Calculated properties

* Hg3SO6 (P3121), +2.4% biaxial strain in the (0001) plane: r2SCAN+D3(BJ) electron band mass 0.29 m_0
* GeSi7 (R3m), +2% biaxial strain in the (0001) plane: GFN1-xTB (tight binding) electron band mass 0.35 m_0